Simulation summary

HISS predicts that a near-interface V_Si in the HfO2/SiO2/Si(001) gate stack (4-fold Si-coordinated site in Si, 4.4 Å away from interface 1, where the upper Si(001) face meets SiO2) (remark: one site in one model; shallow levels aren't counted; the defect moves or rebonds away from this site; a nearby site is lower; a lower state of another sort isn't counted; a broken-symmetry spin state) has a stable charge with the Fermi level at the VBM of Si of 2 e and a stable charge with the Fermi level at the CBM of Si of -2 e.
DFT (r2SCAN) predicts that interstitial H near the interface of SiO2 on Si(111) (0.1 Å into the amorphous SiO2 from interface 1, bonded to 2 Si at charge +1, bonded to 1 Si at charge -1) (remark: one site in one model; shallow levels aren't counted; its rebonding leaves an atom further out short of a bond) has a stable charge with the Fermi level at the VBM of Si of 1 e and a stable charge with the Fermi level at the CBM of Si of -1 e.